First-principles data

[r2SCAN] Ga2Al3PAs4 in R3m: CBM effective mass = 0.16 m_0
[r2SCAN] Cs2Na3Br5 in No. 12: CBM effective mass = 0.37 m_0
[r2SCAN] Cd2Zn6Se5STe2 in No. 8: CBM effective mass = 0.12 m_0
[HSE06+D3(BJ)] RhTeCl in No. 12, isolated sheet, 3 layers (remark: doubtful): CBM effective mass = 0.70 m_0
[HISS] Cu2CdSiS3Se in No. 8: CBM effective mass = 0.22 m_0
[PBEsol] Cs2LiAgBr4 in No. 99: CBM effective mass = 0.31 m_0
[r2SCAN] BiSb3Si6S18 in P3: CBM effective mass = 0.86 m_0
[r2SCAN+D3(BJ)] In2Te2S3 in No. 12: CBM effective mass = 0.17 m_0
[PBEsol] FrNaH2 in No. 129: CBM effective mass = 0.41 m_0
[r2SCAN] Li3Hg2In3Se6S2 in P1: CBM effective mass = 0.18 m_0
[PBEsol] RaSr2S3 in No. 164: CBM effective mass = 0.42 m_0
[r2SCAN] Fr3HF2 in P-3m1: CBM effective mass = 0.39 m_0